First-principles data

Calculations on La2NiAs (Pnma) with DFT (LDA) (remark: doubtful: it includes the strain energy of another functional's geometry) yield a ΔHf of -0.9 eV per atom.
With MACE-MPA-0 (machine-learned potential), we obtain for VHg (Pm-3m) (remark: not the ground state) a ΔHf of 0.5 eV per atom.
Calculations on CdInSbTe (R3m) with DFT (LDA) yield a ΔHf of -0.2 eV per atom.
Calculations on MnPtSeS3 (Cm) with DFT (LDA) (remark: doubtful: it includes the strain energy of another functional's geometry) yield a ΔHf of -0.5 eV per atom.
Calculations on MoRu3NiSi7 (Pmm2) with DFT-PBEsol yield a ΔHf of -0.3 eV per atom.
Calculations on TiCoCuZn (F-43m) with RPA@PBEsol (remark: doubtful: it includes the strain energy of another functional's geometry) yield a ΔHf of -0.2 eV per atom.
With DFT-PBEsol, we obtain for Y5ScSb6 (C2/m) a ΔHf of -1.2 eV per atom.
Calculations on Sr2HfPt4Ga3 (P-4m2) with DFT-HSE06 (remark: doubtful: it includes the strain energy of another functional's geometry) yield a ΔHf of -1.0 eV per atom.
Calculations on Ir3NiSi2 (I-42d) with DFT-r2SCAN yield a ΔHf of -0.5 eV per atom.
With DFT-HSE06, we obtain for CsPo (Pbam) (remark: doubtful: it includes the strain energy of another functional's geometry) a ΔHf of -0.9 eV per atom.
With AM05, we obtain for InAl2As3 (Cc) a ΔHf of -0.3 eV per atom.
With DFT-r2SCAN, we obtain for CuTaVO6 (P-1) (P-1 order with 67% unlike pairs) (remark: not the ground state) a ΔHf of -2.3 eV per atom.
With DFT-r2SCAN, we obtain for Pt5NiAs (P4/mmm) a ΔHf of -0.1 eV per atom.
Calculations on Ca2NbIrO6 (Fm-3m) with SevenNet-l3i5 (machine-learned potential) yield a ΔHf of -2.2 eV per atom.
Calculations on SrAg6As2 (P4/mmm) with TPSS (remark: doubtful: it includes the strain energy of another functional's geometry) yield a ΔHf of -0.2 eV per atom.
With SCAN, we obtain for Rh4NiCu (P3m1) (remark: doubtful: the cell isn't fully relaxed) a ΔHf of 0.1 eV per atom.